Computed values

formula, space group, case, functional, remark, result
Ga5N2P2As, "Imm2, no. 44", under uniaxial strain of +2% in the [010] direction, PBEsol, -, mean electron effective mass 0.07 m_e
Ca3La3As2PS3, "Cm, no. 8", -, r2SCAN, -, hole mass (harmonic mean over directions) 0.675 m_e
C48H20Cl4, P-1, -, optB86b-vdW, -, mean electron effective mass 6.04 m_e
RbCrTeO6, "P312, no. 149", under 5 GPa pressure, WC, -, largest spin moment on one atom 0.949 μB
LiCuGa2Se2S2, "C2, no. 5", -, HSE06, doubtful: two programs disagree under PBEsol, lattice constant b 10.74 Å; mean distance from the Ga site to its 4 nearest neighbours 2.355 Å
CBr3F3Ge, C2/m, -, r2SCAN+D3(BJ), -, hole mass (harmonic mean over directions) 1.977 m_e
Pb5ZnSTe5, "P3m1, no. 156", -, PET-OMat-S+D3(BJ) (machine-learned potential), without LO-TO splitting, highest zone-center phonon frequency 218 cm-1
Pb5CdSe3Te3, "P3m1, no. 156", -, MACE-MPA-0 (machine-learned potential), -, bulk modulus 43 GPa